{"compound": "Rb2K2ZnBi2", "space_group": "R-3m", "system": "on the lattice of Cs2K2ZnBi2", "method": "DFT (PBEsol)", "polycrystalline shear modulus in the Voigt-Reuss-Hill approximation [GPa]": 4.56, "E_Hill [GPa]": 11.81, "elastic stiffness constant C11 [GPa]": 18.00, "elastic stiffness constant C12 [GPa]": 5.14, "elastic stiffness constant C13 [GPa]": 3.54}
{"compound": "PtZn", "space_group": "Pmmn", "method": "PET-OMAD-S (machine-learned potential)", "polycrystalline shear modulus in the Voigt-Reuss-Hill approximation [GPa]": 55.86, "E_Hill [GPa]": 151.9, "Voigt-Reuss-Hill Poisson ratio ν_VRH": 0.359, "vL (polycrystal) [km s⁻¹]": 4.099, "transverse elastic wave velocity in the polycrystal [km s⁻¹]": 1.921, "θD from elastic constants [K]": 265.3}